Computed values

compound & symmetry & system & functional & result \\
\hline
K2Na2TiTe4 & C222 & -1% biaxial strain in the (100) plane & hybrid DFT (HSE06) & volume 41.3 Å^3/atom \\
TiIrGe & P63/mmc & - & DFT (r2SCAN) & formation energy per atom -0.72 eV/atom \\